TiPSe (Immm); r2SCAN; nearest neighbours (P–P) 2.29 Å; nearest neighbours (Ti–P) 2.60 Å; nearest neighbours (Ti–Se) 2.62 Å